Calculated properties

* CsCl-type SiRu, neutral silicon-site vacancy, periodic cell with 32 atoms: DFT (r2SCAN) DOS within ~0.4 eV of E$_{F}$ 0.239 states/eV per atom
* B8 aluminum arsenide: DFT (PBEsol) (remark: doubtful) DOS within ~0.4 eV of E$_{F}$ 0.220 states/eV per atom
* vacancy-ordered double perovskite cesium hexachlorostannate (Fm$\bar{3}$m, No. 225), (111) surface plane, t$_{film}$ = 6.0 Å: HSE06@PBE ionization potential (IP) 7.86 eV
* aluminum monoselenide (P$\bar{6}$m2, No. 187), phosphorus atom occupying a selenium lattice site (site 2 of 2), 1 out of 16: r2SCAN+rVV10 net magnetic moment of the simulation cell (spin only) 1 Bohr magnetons, maximum site-projected spin moment 0.183 Bohr magnetons
* hcp Li (P63/mmc): RPBE DOS within ~0.2 eV of E$_{F}$ 0.491 states/eV per atom, mean magnitude of the group velocity on the Fermi surface 7.734 10⁵ m/s
* potassium thioantimonate (I$\bar{4}$3m, No. 217), (001) surface plane, t$_{film}$ = 15.3 Å: PW91 ionization potential (IP) 5.53 eV
* Pt$_{3}$CuAl$_{4}$ (R3, No. 146), cadmium atom occupying an aluminum lattice site (next to 2 Cu and 5 Pt), 25% Cd doping: revPBE (remark: doubtful: the average over energy may be far from the value at the Fermi level itself, and can even change the other way) DOS within ~0.4 eV of E$_{F}$ 0.239 states/eV per atom
* sodium bismuth sulfide (R$\bar{3}$m, No. 166), (11$\bar{2}$0) surface plane, t$_{film}$ = 6.0 Å: DFT (PBEsol) CBM depth below vacuum 4.00 eV
* Hg$_{3}$S$_{2}$Se (Cm, No. 8), (010) surface plane, t$_{film}$ = 19.0 Å: DFT (PBEsol) CBM depth below vacuum 5.25 eV
* GeSiO4 (Cmmm), Bi substituting for Ge, 1 in 4: DFT (LDA) (remark: doubtful) net magnetic moment of the simulation cell (spin only) 0.360 Bohr magnetons, maximum site-projected spin moment 0.088 Bohr magnetons
* Sc4AlN5 (C2/m), neutral N vacancy (next to 1 Al and 5 Sc), 30-atom cell: DFT (PBEsol) computed max. energy gap near E$_{F}$ 0.314 eV, computed energy separation between the highest filled and lowest empty states 0.000 eV
* CaH2O2 (P-3m1), sheet, 3 layers: HSE06@PBE CBM depth below vacuum 0.87 eV
* Al$_{3}$InP$_{2}$AsSb (Pmm2, No. 25): BLYP volume per atom 26.1 Å³ per atom
* Al2SeS (R3m): PBEsol+D3 computed electronic band gap 1.12 eV
* Sc$_{5}$GaN$_{6}$ (P$\bar{3}$m1, No. 164), neutral nitrogen-site vacancy (site 3 of 3), relative to the pure elements, supercell of 48 atoms: SevenNet-l3i5 (machine-learned potential) defect formation energy 2.17 eV
* β-yttrium disilicate, (110) surface plane, t$_{film}$ = 5.4 Å: HSE06@PBE computed E$_{g}$ (direct) 5.379 eV